Calculated properties

r²SCAN+rVV10 predicts that Bi2La4PTe in P2/m, #10 has a real part of the dielectric constant at a wavelength of 633 nm of 9.1 and an ε2 at 633 nm of 7.2.